First-principles data

GGA-PBE gives Ba$_{2}$HfZrO$_{6}$ (space group Fm-3m, No. 225) a calculated band gap of 3.22 eV.
GGA-PBEsol gives CdHgS2 (space group R-3m) a density of states within about 0.2 eV of the Fermi level of 0.295 states/eV per atom and a mean Fermi velocity of 4.351 10⁵ m/s.
GGA-PBE predicts that MnPO$_{4}$ (space group Cmcm, No. 63) (-1% biaxial strain parallel to (001)) has a volume of 11.1 Å³/atom.
r2SCAN meta-GGA gives MnCo2P2O8 (space group P21/c) a largest spin moment on one atom of 4.590 μB.